DFT results

monoclinic I1 Ir1 Te1 (P21/c) | DFT-HSE06 | calculated Eg: 0.98 eV
cubic Rb3 S4 Sb1 (I-43m) | DFT-HSE06 | calculated Eg: 3.35 eV
K2NaLaSb2 (P-4m2) | DFT-r2SCAN | calculated Eg: 1.47 eV
orthorhombic Cu1 Li5 Pb1 Tl2 (Cmmm) | DFT-r2SCAN | calculated Eg: 0.00 eV